{"compound": "CuPdSrGe₂", "space_group": "I4̄m2", "system": "pressure: 8 GPa", "method": "SG4", "V/N [Å³ per atom]": 17}
{"compound": "In₄AsSb₃", "space_group": "P4̄m2", "method": "GGA-PBEsol", "V/N [Å³ per atom]": 33}